Simulation summary

Ti3Pd2Zn (space group P4mm) by MACE-MPA-0 (machine-learned potential) (remark: doubtful: it relaxed to a cell whose proportions differ from the given one's by over 8%) → elastic constant C44 76.92 GPa, νH 0.349, polycrystalline longitudinal sound velocity 5.148 km/s, polycrystalline shear wave velocity 2.481 km/s, Debye characteristic temperature from elastic data 330.9 K
Rh₂FeSc₃ (space group P4/mmm) by r2SCAN (remark: doubtful) → elastic constant C44 57.16 GPa, νH 0.338, polycrystalline longitudinal sound velocity 5.105 km/s, polycrystalline shear wave velocity 2.526 km/s, Debye characteristic temperature from elastic data 330.0 K
Ni₃Co (space group R3̄m) by EAM (force field) → elastic constant C44 32.30 GPa, νH 0.418, polycrystalline longitudinal sound velocity 5.056 km/s, polycrystalline shear wave velocity 1.898 km/s, Debye characteristic temperature from elastic data 287.7 K
KYIn2Cl6 (space group R3) by PET-OMAD-S (machine-learned potential) → elastic constant C44 7.34 GPa, νH 0.380, polycrystalline longitudinal sound velocity 2.694 km/s, polycrystalline shear wave velocity 1.184 km/s, Debye characteristic temperature from elastic data 125.1 K
Sb3O4Br (space group P4/mmm) by MACE-MPA-0 (machine-learned potential) → elastic constant C44 7.52 GPa, νH 0.301, polycrystalline longitudinal sound velocity 3.642 km/s, polycrystalline shear wave velocity 1.942 km/s, Debye characteristic temperature from elastic data 251.0 K
NaGeAs (space group P6₃mc) by PET-OMat-S (machine-learned potential) → elastic constant C44 12.42 GPa, νH 0.252, polycrystalline longitudinal sound velocity 3.892 km/s, polycrystalline shear wave velocity 2.240 km/s, Debye characteristic temperature from elastic data 255.5 K
SrBaLi₂Sb₂ (space group P3̄m1) by SevenNet-l3i5 (machine-learned potential) → elastic constant C44 16.65 GPa, νH 0.287, polycrystalline longitudinal sound velocity 3.538 km/s, polycrystalline shear wave velocity 1.934 km/s, Debye characteristic temperature from elastic data 206.6 K
Ag₂PbSe₂ (space group P3̄m1) by PBEsol → elastic constant C44 21.25 GPa, νH 0.366, polycrystalline longitudinal sound velocity 3.255 km/s, polycrystalline shear wave velocity 1.495 km/s, Debye characteristic temperature from elastic data 174.8 K
HgPAs (space group R3m) by PET-OMat-S (machine-learned potential) (remark: doubtful: it relaxed to a cell whose proportions differ from the given one's by over 8%) → elastic constant C44 1.80 GPa, νH 0.231
Cd₄RbP₂As (space group R3̄m) by PBEsol+D3(BJ) → elastic constant C44 24.27 GPa, νH 0.280, polycrystalline longitudinal sound velocity 3.768 km/s, polycrystalline shear wave velocity 2.084 km/s, Debye characteristic temperature from elastic data 239.6 K
Na₃Rb₂CsAs₂ (space group R3̄m) by PBEsol → elastic constant C44 7.82 GPa, frequency of the highest optical mode at Γ in the computed cell 269.7 cm^-1, νH 0.294, polycrystalline longitudinal sound velocity 2.643 km/s, polycrystalline shear wave velocity 1.428 km/s, Debye characteristic temperature from elastic data 142.4 K
GaHgAsS (space group R3m) by PET-MAD-S 1.6 (machine-learned potential) → elastic constant C44 27.50 GPa, νH 0.289, polycrystalline longitudinal sound velocity 3.898 km/s, polycrystalline shear wave velocity 2.124 km/s, Debye characteristic temperature from elastic data 243.5 K